{"formula": "tetragonal Ag2TeI4", "sg": "I4/m", "xc": "HSEsol", "calculated band gap [eV]": 2.4}
{"formula": "CaZrO3", "sg": "Cmcm", "xc": "DFT-PBEsol", "m_e* [m_0]": 0.77}
{"formula": "Pt6Pd5Ga", "sg": "Immm", "case": "(001) surface, 5.8 Å film", "xc": "DFT-r2SCAN", "average DOS within approximately ±0.2 eV of the Fermi level [states/eV per atom]": 1.258}
{"formula": "CsKAcBiTe4", "sg": "P2/m", "xc": "MACE-MPA-0 (machine-learned potential)", "average volume per atom [Å³ per atom]": 43}